1. the reactant complex of the gas-phase ligand exchange MoI4 + SiH3N(CH3)2 → Mo(N(CH3)2)I3 + SiH3I, triplet: PBE0-D3(BJ)//ωB97X-D3(BJ) (remark: not checked against measurements) enthalpy relative to the separated reactants at 298 K -54.4 kJ mol⁻¹
2. pre-reaction complex of the gas-phase insertion SiH$_2$I$_2$ + SiHCl → SiH$_2$ClSiHI$_2$, S = 0: ωB97M-V//ωB97X-D3(BJ) (remark: not checked against measurements) enthalpy relative to the separated reactants at 298 K -27.9 kJ mol⁻¹
3. product complex of the gas-phase ligand exchange Pt(CH3)2(cod) + SiCl4 → Pt(CH3)(cod)Cl + SiCl3CH3, singlet; cod: 1,5-cyclooctadiene: PW6B95-D3(BJ)//ωB97X-D3(BJ) (remark: not checked against measurements) enthalpy relative to the separated reactants at 298 K -87.1 kJ mol⁻¹
4. reactant complex of the gas-phase protolysis Sc(Me-amd)3 + N2H4 → Sc(Me-amd)2(NH2NH) + HMe-amd, singlet; HMe-amd: N,N'-dimethylacetamidine, Me-amd: N,N'-dimethylacetamidinate: ωB97M-V//ωB97X-D3(BJ) (remark: not checked against measurements) enthalpy relative to the separated reactants at 298 K -61.0 kJ mol⁻¹
5. the product complex of the gas-phase silylation Ti(CH3CH(CH3)O)4 + Si2H6 → Ti(CH3CH(CH3)O)3(SiH3) + SiH3OCH(CH3)2, singlet: PW6B95-D3(BJ)//ωB97X-D3(BJ) (remark: not checked against measurements) enthalpy relative to the separated reactants at 298 K 4.8 kJ mol⁻¹
6. reactant-side complex (gas-phase protolysis, SiHCl(OH)$_2$ + H$_2$O → SiH(OH)$_3$ + HCl), S = 0: ωB97M-V//ωB97X-D3(BJ) (remark: not checked against measurements) enthalpy relative to the separated reactants at 298 K -28.0 kJ mol⁻¹
7. precursor complex for gas-phase protolysis, WOCl$_4$ + CH$_3$C(O)OH → WO(CH$_3$C(O)O)Cl$_3$ + HCl, S = 0: r2SCAN-D4//ωB97X-D3(BJ) (remark: not checked against measurements) enthalpy relative to the separated reactants at 298 K -78.0 kJ mol⁻¹
8. reactant-side complex (gas-phase protolysis, Ta(CH$_3$)$_3$Cl$_2$ + HBr → Ta(CH$_3$)$_3$BrCl + HCl), S = 0: ωB97M-V//ωB97X-D3(BJ) (remark: not checked against measurements) enthalpy relative to the separated reactants at 298 K -10.7 kJ mol⁻¹